Simulation summary

formula; symmetry; case; method; remark; result
NbW2MoS8; No. 25; neutral Nb self-interstitial (Nb(i)), 24-atom supercell; optB88-vdW; doubtful: the cells may differ in a second way, such as a distortion that only some of them made, so their differences needn't come from the stated change; density of states within about 0.4 eV of the Fermi level 0.272 states/eV per atom
LaCuZnGa2; No. 119; Co replacing Cu (Co(Cu)), substituted fraction x = 1/5; HSEsol; -; "density of states within about 0.4 eV of the Fermi level 0.334 states/eV per atom; spin polarisation near the Fermi level -1.18 %; net spin moment of the cell 1.801 μB; largest spin moment on one atom 1.984 μB"
CoAg3Al3; No. 160; neutral missing Ag atom (v(Ag)) (site 1 of 3), 28-atom supercell; DFT (PBEsol); -; "density of states within about 0.4 eV of the Fermi level 0.538 states/eV per atom; spin polarisation near the Fermi level -25.67 %"
RbTi5Se8; No. 12; -; r²SCAN+SOC; -; density of states within about 0.4 eV of the Fermi level 0.657 states/eV per atom